Calculated properties

formula & case & method & remark & energy relative to AbC AbbA stacking [meV per unit cell] \\
\hline
bilayer of GaSe-type GaInS2 (S-Ga-In-S from the bottom) on HfSe2 midway between AbC AbbA and AbC BccB stacking & anion positions in capital letters, lowest plane first, strained to remove the lattice mismatch & HSE06-D3(BJ) on r2SCAN+rVV10 geometries & not checked against measurements; sensitive to the layer spacing, which this method didn't relax & 34.73 \\